TaW₄(231) [I4/m] was studied in r2SCAN, where its WF equals 4.24 eV.

Within HSE06, Y₂CS [P6₃/mmc] is found to have a calculated electronic band gap of 0.68 eV.

CdZnGe₂P₄(121) [I4̄] was studied in r2SCAN+rVV10, where its surface energy per unit area equals 0.97 J/m^2.

Nᵢ in Mn₃CoSi₄ [R3] was studied in r2SCAN, where its N binding energy (one added atom) equals -1.55 eV, its lattice volume expansion due to a single nitrogen interstitial equals 8.3 Å3 and its net spin moment change of the simulation cell after inserting one nitrogen atom equals -1.94 μ_B.

Pr₂LuBi₃(101̄2) [P3̄m1] was studied in r2SCAN+rVV10, where its WF equals 3.98 eV.

CuIn3Sb2Te2 [P-4m2] was studied in HSE06, where its calculated electronic band gap equals 0.54 eV.

Within RPBE, ordered W₀.₈₇₅Mo₀.₁₂₅(110) [Im3̄m] is found to have an adsorption energy of atomic hydrogen at the GGA-RPBE level of -0.61 eV, an adsorption energy of atomic nitrogen at the GGA-RPBE level of -1.67 eV and a ΔE_H* − ΔE_N* (RPBE) of 1.06 eV.

The (100) surface of Hf2Ti3Ge4 [P21/c] was studied in r2SCAN, where its E_ad of F using r²SCAN equals -2.449 eV.

The (001) surface of Nb2Ir [P42/mnm] was studied in r2SCAN+rVV10, where its surface energy per unit area equals 3.01 J/m^2.

Within r2SCAN, BaSr₂O₃ [P3̄m1] is found to have a volume per atom of 18.5 Å³ per atom.

Within the study of a defect (r2SCAN+rVV10, against HSE06's band edges), P on S's site in Ge4SeS3 [P-1] is found to have an energy of formation of the defect with the Fermi energy at the gap centre, in the growth limit that favours it of 0.35 eV.

CuScW₂O₈ [P2/c] was studied in r2SCAN, where its G equals 52 GPa and its Young's modulus equals 139 GPa.